Simulation summary

With WC, we obtain for CsCu2Br3 (space group Cmcm) (remark: doubtful: it relaxed to a cell whose proportions differ from the given one's by over 8%) a hole mass (harmonic mean over directions) of 1.493 m_e.